First-principles data

At the r2SCAN meta-GGA level, NiAuS2 in P63/mmc shows an absorptive part of the interband relative permittivity at 0.5 eV of 12, an absorptive part of the interband relative permittivity at 0.75 eV of 4.5, an absorptive part of the interband relative permittivity at 1 eV of 11, an absorptive part of the interband relative permittivity at 1.25 eV of 30, an absorptive part of the interband relative permittivity at 1.5 eV of 9.6 and an absorptive part of the interband relative permittivity at 2 eV of 8.7.
According to r2SCAN meta-GGA, rhombohedral Ba2LaRh9 in R-3m has an absorptive part of the interband relative permittivity at 0.5 eV of 127, an absorptive part of the interband relative permittivity at 0.75 eV of 57, an absorptive part of the interband relative permittivity at 1 eV of 45, an absorptive part of the interband relative permittivity at 1.25 eV of 39, an absorptive part of the interband relative permittivity at 1.5 eV of 35 and an absorptive part of the interband relative permittivity at 2 eV of 23.
At the r2SCAN meta-GGA level, tetragonal Ni9Ga2Te in P4/mmm shows an absorptive part of the interband relative permittivity at 3 eV of 9.2 and an absorptive part of the interband relative permittivity at 5 eV of 8.2.
At the r2SCAN+rVV10 level, rhombohedral Ac2SI2 in R-3m shows an absorptive part of the interband relative permittivity at 0.5 eV of 42, an absorptive part of the interband relative permittivity at 0.75 eV of 36, an absorptive part of the interband relative permittivity at 1 eV of 9.3, an absorptive part of the interband relative permittivity at 1.25 eV of 3.9, an absorptive part of the interband relative permittivity at 1.5 eV of 2.4 and an absorptive part of the interband relative permittivity at 2 eV of 3.1.
According to r2SCAN meta-GGA, orthorhombic ZrNb14W in Cmmm has an absorptive part of the interband relative permittivity at 3 eV of 18 and an absorptive part of the interband relative permittivity at 5 eV of 20.
At the r2SCAN meta-GGA level, orthorhombic Mg5TiPd6 in Cmmm shows an absorptive part of the interband relative permittivity at 0.5 eV of 89, an absorptive part of the interband relative permittivity at 0.75 eV of 48, an absorptive part of the interband relative permittivity at 1 eV of 31, an absorptive part of the interband relative permittivity at 1.25 eV of 26, an absorptive part of the interband relative permittivity at 1.5 eV of 25 and an absorptive part of the interband relative permittivity at 2 eV of 16.
According to r2SCAN meta-GGA, CaNiZn in P63/mmc has an absorptive part of the interband relative permittivity at 3 eV of 8.7 and an absorptive part of the interband relative permittivity at 5 eV of 2.2.
According to r2SCAN meta-GGA, monoclinic LaRuZn2 in P21/m has an absorptive part of the interband relative permittivity at 3 eV of 13 and an absorptive part of the interband relative permittivity at 5 eV of 7.7.
At the r2SCAN+U level, cubic Ba2BiMnO6 in Fm-3m shows an absorptive part of the interband relative permittivity at 0.5 eV of 6.0, an absorptive part of the interband relative permittivity at 0.75 eV of 20, an absorptive part of the interband relative permittivity at 1 eV of 7.9, an absorptive part of the interband relative permittivity at 1.25 eV of 4.9, an absorptive part of the interband relative permittivity at 1.5 eV of 4.2 and an absorptive part of the interband relative permittivity at 2 eV of 6.8.
According to r2SCAN meta-GGA, tetragonal FePd2 in I4/mmm has an absorptive part of the interband relative permittivity at 0.5 eV of 70, an absorptive part of the interband relative permittivity at 0.75 eV of 45, an absorptive part of the interband relative permittivity at 1 eV of 26, an absorptive part of the interband relative permittivity at 1.25 eV of 21, an absorptive part of the interband relative permittivity at 1.5 eV of 21 and an absorptive part of the interband relative permittivity at 2 eV of 22.
According to r2SCAN meta-GGA, Y6Si2AsS3 in C2/m has an absorptive part of the interband relative permittivity at 3 eV of 7.8 and an absorptive part of the interband relative permittivity at 5 eV of 6.8.
At the r2SCAN meta-GGA level, orthorhombic SrLaMg6 in Amm2 shows an absorptive part of the interband relative permittivity at 3 eV of 7.6 and an absorptive part of the interband relative permittivity at 5 eV of 3.3.